Calculated properties

When [SnF2(OH)3(H2O)]− in water (octahedrally coordinated, singlet spin state) is calculated with ωB97M-V/SMD//B3LYP-D4 with no outer waters, the Wiberg bond order from Sn to F is 0.43, the lowest Wiberg bond order from Sn to hydroxide is 0.58, the highest Wiberg bond order from Sn to hydroxide is 0.59 and the Wiberg bond order from Sn to water is 0.24.
We ran ωB97M-V/SMD//B3LYP-D4 with no outer waters on [SnF(OH)5]²⁻ dissolved in water (octahedrally coordinated, singlet spin state) and found that its Wiberg bond order from Sn to F is 0.39, its lowest Wiberg bond order from Sn to hydroxide is 0.50 and its highest Wiberg bond order from Sn to hydroxide is 0.52.
We ran ωB97M-V/SMD//B3LYP-D4 with no outer waters on aqueous [SnF(OH)(H2O)2] (seesaw, singlet) and found that its Wiberg bond order from Sn to F is 0.48, its Wiberg bond order from Sn to hydroxide is 0.63 and its Wiberg bond order from Sn to water is 0.20.